First-principles data

[ωB97M-V with measured sublimation enthalpies] the reaction MoF5(g) + 5/6 B2H6(g) → Mo(s) + 5/3 BF3(g) + 5/2 H2(g) (remark: this method missed its lab check): 298 K reaction enthalpy = -6.27 eV
[ωB97M-V/SMD//B3LYP-D4 with no outer waters] Cu(SO4)(H2O)3⁻ (aq), roughly tetrahedral, singlet, ligand bound by 1 sulfuryl O; ligand, in any protonation state: sulfate: Wiberg bond order from Cu to the ligand's sulfuryl O = 0.18, lowest Cu–O(H2O) WBI = 0.06, highest Wiberg bond index (WBI) between Cu and a coordinated water molecule = 0.15
[DFT-r2SCAN] polar orthorhombic (Pca21) Hf0.5Zr0.5O2 with Mg on 3.12% of the cation sites and compensating vacancies on 1.56% of the O sites, ε = -2% (biaxial), (001) film, Zr16Hf15MgO63 SQS supercell, uniform P reversal along the tetragonal-mediated path (remark: the same calculation in r2SCAN+rVV10 missed its lab check; real films switch at far lower fields): intrinsic Ec from the steepest slope of the path (forward) = 11.7 MV/cm, homogeneous-switching coercive field from the path's steepest slope, backward = 10.6 MV/cm
[r2SCAN+rVV10] one Au atom on a free-standing trigonal-prismatic (1H) WSe2 monolayer lacking one Se atom in the upper face and the Se atom directly beneath it, adatom at its binding site (remark: this method missed its lab check): perpendicular distance from the mid-plane of the sheet = 2.14 angstrom
[r2SCAN-D4//ωB97X-D3(BJ)] gas-phase dissociative electron attachment e⁻ + TeCl(NMe2) → Te(NMe2)⁻ + Cl (remark: not checked against measurements): thermodynamic threshold (T = 0 K) = 1.21 eV
[ωB97X-D3(BJ)] ligand-exchange pathway from MoO2I2 + SiH2Cl2 to MoO2ClI + SiH2ClI in the gas phase: length of the newly formed Mo–Cl bond in the first product = 2.24 angstrom, first-product Mayer bond order for the newly created Mo–Cl bond = 1.00, Hirshfeld partial charge on the Mo atom of the first product = 0.82 e, r_Si–I (new bond in product 2) = 2.41 angstrom, Mayer bond index for the Si-I bond formed in the second product = 1.18, Si Hirshfeld charge (product 2) = 0.30 e
[optB88-vdW//rev-vdW-DF2] Ti(NH)F(ads) → TiF(ads) + NH(ads) on mixed-terminated (N/Ti) TiN(100) (remark: this method puts whole depositions too far uphill): ΔEr (each adsorbed species calculated separately) = 2.37 eV
[LAK on r2SCAN geometries] a-Ga-Zn-O (cation ratio Ga:Zn = 1:5), Zn atom (bonded to 4 O; 3.87 Å from the defect) at interstitial H (charge -1; as a hydroxyl; nearest metals Zn at 2.4 Å, Zn at 2.4 Å, Zn at 2.4 Å, Ga at 2.9 Å and Zn at 2.9 Å) (remark: such values missed their lab check; a learned potential made the glass; metals trap two of the electrons, and in HSE06 such forms are almost never as stable as charge +1): ⁶⁷Zn quadrupolar coupling constant C_Q = 40.0 MHz
[r2SCAN with spin–orbit coupling + Boltzmann transport with a constant relaxation time] Zr5Sb3P in P63/mcm, no. 193, after r2SCAN structural relaxation (remark: the same calculation in r2SCAN missed its lab check on Hall coefficients for a constant mean free path): low-field Hall coefficient R0 for H ∥ a at T = 295 K = -6.16 ×10⁻¹⁰ m³/C, ordinary weak-field Hall coefficient at 295 K with the field along the c axis (negative for electron-like carriers) = -16.2 ×10⁻¹⁰ m³/C, ordinary RH at 295 K (low-field limit, directional average, negative if electron-like) = -9.50 ×10⁻¹⁰ m³/C
[optB88-vdW//PBE0-D3(BJ)] gas-phase reaction BH2Br → BBr + H2 (remark: the same calculation in ωB97M-V missed its lab check on main-group barriers): ΔH‡ at 298 K for one step = 356.5 kJ/mol
[LAK with a full core hole on r2SCAN geometries] InGaZnO4 (amorphous), hydroxyl's O at interstitial H (charge +1) (remark: such values missed their lab check; a learned potential made the glass; some sites aren't minima in HSE06; some sites include a lasting rearrangement of the glass): photon energy at which the O K-edge cross-section first reaches 0.25 Mb, averaged over the 6 sites bonded to 2 In and 1 Ga (1 eV broadening, calibrated to the measured ZnO peak) = 533.66 eV, photon energy at which the O K-edge cross-section first reaches 0.25 Mb, averaged over the 4 sites bonded to 2 In and 1 Zn (1 eV broadening, calibrated to the measured ZnO peak) = 533.52 eV, O K-edge XAS onset energy averaged over the 3 sites coordinated by 3 In (at a cross section of 0.25 Mb, broadened by 1 eV, aligned to the experimental ZnO peak) = 533.42 eV, photon energy at which the O K-edge cross-section first reaches 0.25 Mb, averaged over the 8 sites bonded to 1 In and 1 Ga (1 eV broadening, calibrated to the measured ZnO peak) = 533.42 eV, O K-edge XAS onset energy averaged over the 8 sites coordinated by 1 In, 1 Ga and 1 Zn (at a cross section of 0.25 Mb, broadened by 1 eV, aligned to the experimental ZnO peak) = 533.60 eV, photon energy at which the O K-edge cross-section first reaches 0.25 Mb, averaged over the 4 sites bonded to 1 In and 1 Zn (1 eV broadening, calibrated to the measured ZnO peak) = 533.00 eV
[HSE06 (partly with r2SCAN force constants) + T-matrix and Boltzmann transport] beta-Si3N4, silicon vacancies, charge state -4, free-carrier scattering neglected, directionally averaged (remark: the same calculation in r2SCAN missed its lab check on dopants that give free carriers; the defect's scattering is probably a little low; this method makes the pure crystal's conductivity far too high; a lower structure may have been missed; this charge state may not be the stable one): phonon thermal conductivity at room temperature and a defect density of 1 × 10¹⁷ cm⁻³ = 204 W m⁻¹ K⁻¹, κL at room temperature with 1 × 10¹⁸ defects/cm³ = 198 W m⁻¹ K⁻¹, κph (T = 300 K, n_def = 1 × 10¹⁹ cm⁻³) = 162 W m⁻¹ K⁻¹, lattice thermal conductivity at room temperature for a defect concentration of 1 × 10²⁰ cm⁻³ = 82.3 W m⁻¹ K⁻¹, phonon thermal conductivity at room temperature and a defect density of 1 × 10²¹ cm⁻³ = 31.0 W m⁻¹ K⁻¹
[RPBE + a wind-force scattering model] Cu in Fm-3m, jump of one solute Co atom into a neighboring Cu vacancy, 2.53 Å jump with fractional vector 0, 0.5, 0.5 (remark: the same calculation in r2SCAN missed its lab check; the saddle point is unconfirmed; rough, as its electronic state may switch along the path; the functionals differ widely): electromigration wind-force coefficient K, Z*_wind × ρ, with j parallel to the jump vector (negative = force in the direction of electron flow) = -256 micro-ohm cm
[r2SCAN-D4//ωB97X-D3(BJ)] gas-phase dissociation GaBr3(SMe2) → GaBr2(SMe2) + Br (remark: not checked against measurements): bond dissociation energy at 0 K = 3.72 eV
[rev-vdW-DF2//r2SCAN+rVV10] rearranged form of fluorinated β-Ga2O3(010), with terminal F and bridging F, after adsorbing 1.5 HF per nm², removal of one surface atom as GaF3(g), 1.37 nm² cell (remark: not checked against measurements; a rebuilt layer, which a real surface needn't reach; an upper bound): energy required for removal at the least strongly held site found, any ligands being taken from the surface = 3.27 eV
[CCSD(T)//ωB97X-D3(BJ)] gas-phase ion-pair dissociation e⁻ + AsCl2Br → AsClBr⁺ + Cl⁻ + e⁻ (remark: not checked against measurements): thermodynamic threshold (T = 0 K) = 8.05 eV
[scalar-relativistic Hartree-Fock] isolated neutral Ni–Se atom pair, lowest-lying state found, measured from the free-atom dissociation limit (remark: not checked against measurements): interaction energy at a separation of 2 Å = 0.301 eV
[DFT-PBEsol] Mn-doped tetragonal (P42/nmc) Hf0.5Zr0.5O2 with Mn on 6.25% of cation sites and compensating vacancies on 3.12% of O sites, zero pressure, one Hf15Zr15Mn2O62 SQS (remark: the same calculation in r2SCAN+rVV10 missed its lab check): energy relative to the polar orthorhombic Pca2_1 phase = 10.7 meV per formula unit
[DFT-HSE06] baddeleyite-type HfO2, O interstitial, N↑ − N↓ equivalent to 1 μB at q = +1 and 0 μB at q = 0 (remark: one vibration describes it poorly; from an extrapolated curve; such barriers missed their lab check, and real ones can be far lower): electron capture barrier from Marcus theory (initial charge state +1) = 1.74 eV
[r2SCAN+rVV10//rev-vdW-DF2] the reaction CHCHCHCHC* → CCHCHCHC* + H* on Ru(10-11) (remark: the same calculation in rev-vdW-DF2 missed its lab check): activation energy from the adsorbed reactant = 0.41 eV
[optB88-vdW//rev-vdW-DF2] elementary step CHC* + O* → C2* + OH* on Pt(111) (remark: the same calculation in rev-vdW-DF2 missed its lab check): Ea relative to separately adsorbed reactants = 1.48 eV
[PBE0-D3(BJ)//ωB97X-D3(BJ)] gas-phase EI fragmentation pathway NH2 + e⁻ → NH + H⁺ + 2e⁻ (remark: not checked against measurements): thermodynamic threshold (T = 0 K) = 17.54 eV
[HSE06 + Boltzmann transport with a constant mean free path] Ca3Ag8 in Im-3m, no. 229, after r2SCAN structural relaxation (remark: the same calculation in r2SCAN missed its lab check): 295 K ordinary Hall coeff. (low field, − for electrons, + for holes) = -3.54 ×10⁻¹⁰ m³/C
[harmonic transition-state theory on rev-vdW-DF2] the reaction CH3NCH* → CH3NC* + H* on Ni-terminated δ-Ni2Si(100) (axes b < a < c) (remark: this method missed its lab check on barriers): lg(k_fwd/s⁻¹) at 200 °C = 4.3, lg(k_fwd/s⁻¹) at 300 °C = 6.0, lg(k_fwd/s⁻¹) at 400 °C = 7.1, log10 of the reverse rate coefficient in s⁻¹ per surface site at 300 °C, for unit coverages of the reacting species = 6.6